Calculated properties

* W in place of one Rh atom 3.7 Å below the Rh(100) surface: rev-vdW-DF2 signed vertical distance of W above the clean slab's top atoms -3.73 angstrom, off-site relaxation distance of tungsten 0.00 angstrom, W–Rh nearest-neighbour distance 2.68 angstrom, AIM atomic charge q_W 1.04 e, maximum host-atom displacement Δr_max 0.06 angstrom